crystal & space group & theory & remark & mean distance from the Mn site to its 12 nearest neighbours [Å] \\
\hline
MnAu₄ & C2/m & PBEsol & not the ground state & 2.845 \\
Mn₁₀PbSi & C2/m & r²SCAN & - & 2.794 \\
Ta₂VMnCo₂ & C2/m & r²SCAN & doubtful & 2.632 \\